{"formula": "Sn3P4", "sg": "P-43m", "case": "+0.8% (111) biaxial strain", "xc": "PBEsol", "electron effective mass m* [m0]": 0.30}
{"formula": "C6HCl2N3O6", "sg": "C2", "case": "under an applied pressure of 1.5 GPa", "xc": "r2SCAN+D3(BJ)-ATM", "remark": "doubtful", "electron effective mass m* [m0]": 4.75}
{"formula": "CaSnTeO6", "sg": "P312", "case": "+3% strain along [1-100], no Poisson relaxation", "xc": "SG4", "electron effective mass m* [m0]": 0.41}
{"formula": "GeSi13", "sg": "Cm", "case": "-0.8% strain applied along the [010] axis", "xc": "r²SCAN", "electron effective mass m* [m0]": 0.26}
{"formula": "AgGaS2", "sg": "P3m1", "case": "+3% strain applied along the [11-20] axis", "xc": "SCAN+rVV10", "remark": "doubtful: the cells may differ in a second way, such as a distortion that only some of them made, so their differences needn't come from the stated change", "electron effective mass m* [m0]": 0.36}
{"formula": "Sc2BiSbSe6", "sg": "Cm", "case": "under +3% shear between [001] and [010]", "xc": "rVV10", "electron effective mass m* [m0]": 0.41}
{"formula": "ordered CdSn0.5Si0.5AsSb", "sg": "P1", "xc": "r²SCAN", "remark": "doubtful: the gap is so narrow that the bands may be inverted", "electron effective mass m* [m0]": 0.03}
{"formula": "ordered Cs2Zn0.5Cd0.5SbH", "sg": "Pm", "xc": "r²SCAN", "remark": "doubtful", "electron effective mass m* [m0]": 0.41}
{"formula": "C14H12Cl6Si2", "sg": "P-1", "xc": "r2SCAN+D3(BJ)", "remark": "doubtful: the cell isn't fully relaxed", "electron effective mass m* [m0]": 2.58}
{"formula": "PtS", "sg": "P4_2/m", "case": "under +2.25% shear between [100] and [001]", "xc": "GFN1-xTB (tight binding)", "electron effective mass m* [m0]": 0.48}
{"formula": "AuAlGeSe4", "sg": "I-4", "case": "on the lattice of AuAlSiSe4", "xc": "r²SCAN", "electron effective mass m* [m0]": 0.16}
{"formula": "ordered AlAs0.75Sb0.25", "sg": "R3m", "xc": "LAK", "electron effective mass m* [m0]": 0.35}
{"formula": "C8H10", "sg": "P2_1/c", "case": "under an applied pressure of 3 GPa", "xc": "HSE06+D3", "electron effective mass m* [m0]": 1.61}
{"formula": "Pb2SiTeSe3", "sg": "P2_1/m", "case": "fixed Ba2SiTeSe3 cell", "xc": "PBEsol", "electron effective mass m* [m0]": 0.33}
{"formula": "Rb2GeBr4", "sg": "I4/mmm", "xc": "PBEsol", "electron effective mass m* [m0]": 0.17}
{"formula": "Zr3Pt2NiGe3", "sg": "P3m1", "case": "-1% (11-20) biaxial strain", "xc": "r2SCAN+SOC", "remark": "doubtful", "electron effective mass m* [m0]": 1.24}
{"formula": "CdSnMg2Te4", "sg": "I-4", "xc": "PBEsol", "remark": "doubtful", "electron effective mass m* [m0]": 0.37}
{"formula": "SrMoO4", "sg": "I4_1/a", "case": "under an applied pressure of 16 GPa", "xc": "LDA", "remark": "doubtful", "electron effective mass m* [m0]": 3.25}
{"formula": "Sr2GeS3", "sg": "C2/c", "xc": "r²SCAN", "electron effective mass m* [m0]": 0.71}
{"formula": "Bi3SbS2Te4", "sg": "R3m", "xc": "r2SCAN+D3(BJ)", "electron effective mass m* [m0]": 0.18}
{"formula": "ordered In0.5Ga0.5S0.5Te0.5", "sg": "Ima2", "xc": "LDA", "electron effective mass m* [m0]": 0.22}
{"formula": "Rb2CaSnTe4", "sg": "I-42m", "xc": "AK13", "electron effective mass m* [m0]": 0.62}
{"formula": "ordered In0.4Al0.6As0.2P0.8", "sg": "R3m", "xc": "PBEsol", "electron effective mass m* [m0]": 0.35}
{"formula": "ordered Mg0.2Hg0.2Zn0.6S", "sg": "Imm2", "xc": "PBEsol", "electron effective mass m* [m0]": 0.16}
{"formula": "Y3AlO6", "sg": "R3", "xc": "AM05", "electron effective mass m* [m0]": 0.57}
{"formula": "SnH3BCl5NSi", "sg": "P2_1/m", "xc": "r2SCAN+D3(BJ)", "electron effective mass m* [m0]": 2.24}
{"formula": "ZnSb2O6", "sg": "C2/m", "case": "at 20 GPa", "xc": "r²SCAN", "electron effective mass m* [m0]": 0.28}
{"formula": "K2SrCdSb2", "sg": "P-4m2", "case": "fixed Rb2SrCdSb2 cell", "xc": "r²SCAN", "electron effective mass m* [m0]": 0.13}
{"formula": "LaYScAlO6", "sg": "R3", "xc": "PBEsol", "electron effective mass m* [m0]": 1.56}
{"formula": "Li2InICl2", "sg": "I-42m", "xc": "PBEsol", "electron effective mass m* [m0]": 0.48}
{"formula": "Li4OBr2", "sg": "I4/mmm", "case": "-1% biaxial strain in the (110) plane", "xc": "HSE06", "electron effective mass m* [m0]": 0.42}
{"formula": "OCl2", "sg": "I4_1/amd", "case": "under an applied pressure of 2 GPa", "xc": "HSE06+D3", "electron effective mass m* [m0]": 1.14}